GGA-PBEsol predicts that InBPSb (R3m, no. 160) has a lowest Γ-point phonon frequency excluding acoustic modes (imaginary reported as negative) of 63.13 1/cm.

HSE06 hybrid DFT predicts that Y₂ZrO₅ (C2/c, no. 15) has a calculated VBM–CBM gap of 5.96 eV.

r2SCAN+rVV10 gives ZrPtS₄ (C2/m, no. 12) (remark: doubtful) a hole effective mass mh* harmonically averaged over directions of 1.115 m_0.

GGA-PBEsol gives Sc3Ta3Al2N2 (Amm2) (+1% uniaxial strain along [100]) an average DOS within approximately ±0.2 eV of the Fermi level of 0.591 states/eV per atom, an E(ε) − E(0) of 1.025 meV atom⁻¹ and a uniaxial stress σ (positive in tension) of 2.082 GPa.

MACE-MPA-0 (machine-learned potential) predicts that Mn₂GaAlGe₂ (P4mm, no. 99) has a volume of 14.9 Å³/atom.

PET-OMAD-S (machine-learned potential) gives CdBe₄S₅ (R3m, no. 160) a K0 of 81 GPa.

GGA-PBEsol predicts that Zn₅S₃SeTe (Imm2, no. 44) (under biaxial strain of -1.5% in the (001) plane) has a calculated VBM–CBM gap of 0.95 eV.

GGA-PBEsol predicts that RuNiAl₂ (P4/mmm, no. 123) (under biaxial strain of -2% in the (110) plane) has an average DOS within approximately ±0.2 eV of the Fermi level of 0.342 states/eV per atom, a mean Fermi speed of 5.402 10⁵ m/s, an E(ε) − E(0) of 13.84 meV atom⁻¹ and an average in-plane stress (tensile positive) of -9.079 GPa.

rigid-ion Morse (force field) gives ordered Ge₀.₅Si₀.₅O₂ (F4̄3m, no. 216) (pressurized to 5 GPa) (remark: without LO-TO splitting) a top zone-centre optical mode of 1178 1/cm.

PET-OMat-S (machine-learned potential) gives PbFe₂HfO₆ (R32, no. 155) (remark: not the ground state) a lowest Γ-point phonon frequency excluding acoustic modes (imaginary reported as negative) of -234.9 1/cm.

r2SCAN meta-GGA predicts that FeTeSe (Pmn21) has a K0 of 108 GPa.

revTPSS predicts that CrTiCN (R3m, no. 160) (under biaxial strain of +2% in the (0001) plane) (remark: not the ground state) has an average DOS within approximately ±0.2 eV of the Fermi level of 0.469 states/eV per atom, a mean Fermi speed of 3.577 10⁵ m/s, a spin polarization near the Fermi level of 39.02 %, a maximum spin magnetic moment on a single atom of 2.268 μB, an E(ε) − E(0) of 11.37 meV atom⁻¹ and an average in-plane stress (tensile positive) of 10.48 GPa.